DFT results

[transition-state theory on optB88-vdW//r²SCAN+rVV10] bare W(110), reaction [C6H5N]H* + HfCp(OMe)3 → [C6H5N]Hf(C5H5)(OMe)2* + MeOH (HfCp(OMe)3 = (cyclopentadienyl)trimethoxohafnium) at a full inhibitor layer of aniline (bound by aniline → C6H6N* + ½ H2; 2.7 per nm²), 1.48 nm² cell, gas at 10 Pa (remark: not checked against measurements; with estimated vibrations): log10 of the net rate per site in s⁻¹ at 150 °C, ignoring competing reactions = -6.3, log10 of the net rate per site in s⁻¹ at 250 °C, ignoring competing reactions = -6.5, log10 of the net rate per site in s⁻¹ at 350 °C, ignoring competing reactions = -6.6
[rev-vdW-DF2//r²SCAN+rVV10] clean TiN (100) facet, reaction Ru(EtCp)(NC4H4) → C11H12NRu* + H* (by C-H scission, on the surface's metal atoms; Ru(EtCp)(NC4H4) = (ethylcyclopentadienyl)(pyrrolyl)ruthenium) at a full inhibitor layer of acetylacetone (enol) (bound by Hacac → C5H7O2* + ½ H2; 3.4 per nm²), 1.78 nm² of surface per supercell (remark: not checked against measurements; from a constrained structure, not a true saddle; its electronic state is in doubt): barrier height measured from the adsorbed state = 5.03 eV